BaCaCoN₂ [C2/m]; r2SCAN; maximum atomic magnetic moment μ_max: 1.63 Bohr magnetons; magnetization: 0.00 T; energy of the lowest non-ferromagnetic order relative to the ferromagnetic state: -135 meV per magnetic atom
spinel MgO₄V₂; r2SCAN; critical strain at the ideal tensile strength: 26 %; ideal strength in ⟨100⟩ tension: 32.9 GPa
As₂Ca [Pna2₁], (010) slab; r2SCAN; E_surf: 0.35 J m-2
Na2NbH6 [P-62m]; r2SCAN; average volume per atom: 9.4 Å3/atom